According to r2SCAN+U, with HSE06's ε∞, MgNiP2O7 [P1] has a highest longitudinal piezoelectric g constant of 93.6 mV m/N, a highest piezoelectric coupling k² for thickness-longitudinal vibration of 4.0 %, a max. thickness-shear k² of 10.0 % and a max. harvester FoM e31,f²/ε of 10.2 GPa.